Calculations on Co6GaGe (21-30) (P-6m2) with DFT (r2SCAN) yield a surface energy of 1.6 J/m2.